Calculated properties

We ran a mean-field microkinetic model on r2SCAN+rVV10//rev-vdW-DF2 (worse than guessing on published processes) on thermal ALD of iridium films on Ir(111) from the β-diketonate precursor Ir(acac)(CO)₂ with CH₃OH as the second reactant (doses: 10 Pa for 2 s then 100 Pa for 10 s, with 5 s purges, acac: acetylacetonate) (remark: this model missed its lab check; the model has no sink for the precursor's carbon, so any that stays limits growth; unlimited, CVD-like growth from an endless supply of gas, with solid C favoured) and found that its net per-cycle Ir growth at 400 °C is 7.7 atoms/nm².